First-principles data

Calculations on a 2D sheet of 2H-molybdenum ditelluride (P63/mmc) (2 monolayers) with LDA (VWN) (remark: doubtful) yield a hole effective mass mh* harmonically averaged over directions of 6.231 m₀.

With r2SCAN+SOC, we obtain for monoclinic Ga2InSc2YN6 (Cm) (remark: doubtful: it includes the strain energy of another functional's geometry) a formation enthalpy of -1.01 eV atom⁻¹.

Calculations on a neutral Cr-on-Cu antisite in CuCrO2 (C2/m) (32-atom cell) with DFT-PBEsol (remark: doubtful) yield a largest atomic spin magnetic moment of 2.877 μB.

Calculations on a (010)-oriented orthorhombic ordered Ge0.5Si0.5O2 surface (P21212) (9.4 Å slab) with hybrid DFT (HSE06) yield a calculated smallest valence-to-conduction band gap at the same k-point of 4.917 eV.

With DFT-PBEsol, we obtain for orthorhombic Si4GeC3 (Cmm2) (-3% biaxial strain in the (110) plane, indexed on the ordered cell) (remark: doubtful) a density of states within about 0.4 eV of the Fermi energy of 0.133 states/eV per atom.

With r2SCAN+D3(BJ), we obtain for monoclinic W3NbS8 (Cm) a mean atomic volume of 18.1 Å3/atom.

With DFT-PBE, we obtain for a neutral Te-on-Pt antisite (TePt) in rhombohedral PtTe (R-3m) (Pt-rich environment, 28 atoms per supercell) (remark: doubtful: it includes the strain energy of another functional's geometry) a formation energy E_f of 1.76 eV.

Calculations on rhombohedral AlInS3 (R32) with DFT-PBE yield a crystal density of 3.927 g cm⁻³, a mean NN distance of 2.473 angstrom, a length of lattice vector a of 6.387 angstrom, a length of lattice vector c of 17.09 angstrom and a mean Al–neighbor distance (6 nearest neighbors) of 2.459 angstrom.

Calculations on a neutral In self-interstitial (In_i) in trigonal Al2InSb3 (P3m1) (periodic cell with 36 atoms) with r2SCAN+rVV10 yield a calculated maximum gap around the Fermi energy of 0.672 eV and a calculated E_gap (HOMO-LUMO) of 0.000 eV.

With DFT-PBEsol, we obtain for a (100)-oriented orthorhombic ordered Ta0.5Nb0.5As0.5P0.5 surface (Imm2) (8.4 Å slab) a mean NN distance of 2.482 angstrom, a slab thickness d between the centres of the outermost atoms of 6.992 angstrom and a minimum distance between any two atoms of 2.352 angstrom.

Calculations on tetragonal ordered Ba0.5Sr0.5HfO3 (I-42m) with DFT-PBE yield a mean atomic volume of 14.3 Å3/atom.

Calculations on a (100)-oriented orthorhombic LiP5 surface (Pna21) (15.8 Å slab) with DFT-PBEsol (remark: doubtful: it includes the strain energy of another functional's geometry) yield a surface energy σ of 0.74 J m⁻².

Calculations on a Fe atom occupying a Zn lattice site (FeZn) in wurtzite zinc sulfide (Fe doping level: 25%) with PBE+U yield a total spin magnetic moment of the cell of 4 μB and a largest atomic spin magnetic moment of 3.462 μB.

With DFT (LDA), we obtain for a neutral S-site vacancy (VS) in a sheet of WSSe (periodic cell with 36 atoms) (remark: doubtful) a VBM depth below vacuum of 5.34 eV.

Calculations on orthorhombic WCu2S2Se2 (Fmm2) with PBE+D3(BJ) yield a calculated bandgap energy of 1.17 eV.

Calculations on a neutral W-on-Mo antisite (WMo) in orthorhombic MoW2Si6 (C222) (36-atom host supercell, chemical potentials taken from the elemental phases) with DFT (r2SCAN) yield a formation energy E_f of 0.63 eV.

With DFT-PBEsol, we obtain for orthorhombic SnGeSi (Ima2) a calculated bandgap energy of 0.00 eV.

Calculations on a (11-20)-oriented trigonal ordered InAs0.75Sb0.25 surface (P3m1) (8.9 Å slab) with PBE+D3(BJ) (remark: doubtful: it includes the strain energy of another functional's geometry) yield a surface energy σ of 0.54 J m⁻².

Calculations on a (0001)-oriented trigonal CuAl2 surface (P-3m1) (12.4 Å slab) with DFT-PBE yield a density of states within about 0.2 eV of the Fermi energy of 0.422 states/eV per atom.

With PBE+D3(BJ), we obtain for a neutral Ga-on-Au antisite in Au4Al5Ga3 (P-43m) (24-atom cell) a density of states within about 0.4 eV of the Fermi energy of 0.298 states/eV per atom.

Calculations on a Cd atom occupying an Al lattice site (CdAl) (next to 9 Al and 2 Ru) in orthorhombic Al12CuRu (Amm2) (1 in every 48 substituted) with r2SCAN+D3(BJ)-ATM yield a density of states within about 0.4 eV of the Fermi energy of 0.373 states/eV per atom.

With DFT-PBE, we obtain for a (11-20)-oriented trigonal WNb2CN2 surface (P3m1) (8.8 Å slab) a surface energy σ of 3.02 J m⁻².

Calculations on the (010) surface of CsInTe3 (P21/c) (19.9 Å film) with HSE06@PBE yield a calculated bandgap energy of 1.76 eV.

Calculations on cubic Zr4C3N (Pm-3m) with DFT-PBE yield a density of states within about 0.4 eV of the Fermi energy of 0.212 states/eV per atom.